Sr2Pd3Al4Si (P-4m2) / r²SCAN / reflectivity at 450 nm 59 % / reflectivity at 550 nm 69 % / reflectivity at 633 nm 65 % / reflectivity at 650 nm 65 %